{"formula": "dried amorphous SiO2, with strained, exposed Si and 1.4 free OH per nm²", "case": "GeCl4 adsorbed, 1.45 nm² cell", "xc": "transition-state theory on r²SCAN+rVV10", "remark": "not checked against measurements; one patch of a glass that a learned potential made; the slab has a lower form", "E_a(molecular desorption, 250 °C) in the Arrhenius rate law [eV]": 0.46, "log10 of the frequency factor for molecular desorption in s⁻¹ at 250 °C": 16.0, "common logarithm of k_des in s⁻¹ for the molecularly adsorbed species leaving intact at 150 °C": 10.5, "common logarithm of k_des in s⁻¹ for the molecularly adsorbed species leaving intact at 250 °C": 11.6, "common logarithm of k_des in s⁻¹ for the molecularly adsorbed species leaving intact at 350 °C": 12.3, "common logarithm of k_des in s⁻¹ for the molecularly adsorbed species leaving intact at 450 °C": 12.7}